Computed values

When the reaction GeH3C4H9(g) → GeH2C4H9* + H* (dissociative adsorption) at the two atoms of one dimer (bare Si and bare Si) on clean (001) surface of silicon with 2×1 periodicity (2.36 nm² cell) is calculated with transition-state theory on r²SCAN+rVV10 (remark: this method missed its lab check on barriers), the log10 of the rate constant in s⁻¹ from the adsorbed state at 400 °C is 10.0, the log10 of the rate constant in s⁻¹ from the adsorbed state at 600 °C is 10.5, the log10 of the rate constant in s⁻¹ from the adsorbed state at 800 °C is 10.8 and the log10 of the rate constant in s⁻¹ from the adsorbed state at 1000 °C is 11.0.
We ran transition-state theory on HSE06-D3(BJ)//r²SCAN+rVV10 on the reaction Cl* + H* → HCl(g) (recombinative desorption; both atoms leave one Ge atom) with both atoms from the first of two neighbouring top atoms that aren't dimerised (GeH-Cl and GeH-H) on otherwise H-covered Si(001)-2×1, with its top layer of Ge (2.36 nm² cell) (remark: r2SCAN+rVV10 missed its lab check on barriers) and found that its log10 k (k in s⁻¹) at 400 °C is -0.4, its log10 k (k in s⁻¹) at 600 °C is 2.9, its log10 k (k in s⁻¹) at 800 °C is 5.0 and its log10 k (k in s⁻¹) at 1000 °C is 6.4.
We ran transition-state theory on r²SCAN+rVV10 on the reaction O-SiPh(OMe)2* + H2O → O-SiPh(OH)(OMe)* + MeOH (co-reactant's ligand exchange; following O-H* + SiPh(OMe)3 → O-SiPh(OMe)2* + MeOH; the grafted Si is bonded to one O of the surface) on hydroxylated (101) surface of α-cristobalite SiO2, 4.9 OH nm⁻², all single silanols (1.63 nm² cell) (remark: this method missed its lab check on barriers; a higher saddle may lie on the way) and found that its log10 of the rate constant in s⁻¹ from the adsorbed state at 300 °C is 1.3 and its log10 of the rate constant in s⁻¹ from the adsorbed state at 400 °C is 2.7.